DFT results

Task: estimate the HSE06 result for W-site Sb (next to 4 S and 2 Se) in a sheet of WSSe (dopant: Sb, 12.5%).
Answer: vacuum work function 5.3 eV

Q: What does rev-vdW-DF2 give for a (11-20)-oriented film of Cs3K2AuAs2 (roughly 9 angstroms thick, using the ordered phase's crystallographic axes, outermost gold atoms replaced by indium)?
A: The vacuum work function is 2.7 eV.

Task: estimate the HSEsol result for Ti3Ru2Cu (101) (P4/mmm) (8.7-Å-thick slab).
Answer: vacuum work function 3.6 eV

Q: What does LDA give for a (001)-oriented film of VPd (thickness of about 12 Å, with substitution of the outermost Pd by Ni)?
A: The vacuum work function is 5.2 eV.

Q: What does r²SCAN+rVV10 give for the (100) surface of Ru2AlP (Cmcm) (7.7 Å film)?
A: The vacuum work function is 4.4 eV.

Task: estimate the GGA-PBEsol result for BaAgBi (100) (P4/nmm) (12.4-Å-thick slab).
Answer: vacuum work function 3.1 eV

Q: What does r²SCAN give for a (10-10) film of MgLaCu2 (about 8 Å thick, with Ag for the outermost Cu)?
A: The vacuum work function is 3.2 eV.

Task: estimate the LDA result for the (010) surface of La2C2O (C2/c) (8.6 Å film).
Answer: vacuum work function 2.5 eV

Q: What does GGA-PBEsol give for the (100) surface of marcasite FeS2 (Pnnm) (4.4 Å film)?
A: The vacuum work function is 4.8 eV.

Task: estimate the v2-sregTM result for Mg2Pt4Pd2B (101) (I4/mmm) (4.6-Å-thick slab).
Answer: vacuum work function 5.3 eV

Task: estimate the HSE06 result for Nb5WMn4 (101) (P4/mmm) (12.0-Å-thick slab).
Answer: vacuum work function 4.0 eV

Task: estimate the GGA-PBEsol result for the (10-10) surface of LaNiAl4Ge2 (R-3m) (4.7 Å film).
Answer: vacuum work function 4.4 eV